Computed values

When Sr2UCu2S5 (space group C2/m, monoclinic) (+2% [001] uniaxial strain) is calculated with PBEsol, the unit-cell parameter a is 12.84 Å, the unit-cell parameter b is 3.889 Å, the unit-cell edge length c is 9.348 Å, the ρ is 5.579 g/cm³, the average distance from each atom to its closest neighbor is 2.463 Å and the d_min(U–first shell) is 2.649 Å.

We ran r2SCAN on Y6Au4AlGa (space group Fmmm, orthorhombic) and found that its unit-cell parameter a is 7.151 Å, its unit-cell parameter b is 7.154 Å, its unit-cell edge length c is 21.71 Å, its ρ is 8.481 g/cm³ and its average distance from each atom to its closest neighbor is 3.084 Å.

When C7H10O5 (space group P1, triclinic) is calculated with r2SCAN+D3(BJ) (remark: doubtful), the unit-cell parameter a is 5.047 Å and the unit-cell edge length c is 7.345 Å.

When Sc5BiSe4 (space group Immm, orthorhombic) is calculated with r2SCAN, the unit-cell parameter a is 3.942 Å, the unit-cell parameter b is 5.600 Å, the unit-cell edge length c is 19.68 Å, the ρ is 5.730 g/cm³ and the average distance from each atom to its closest neighbor is 2.739 Å.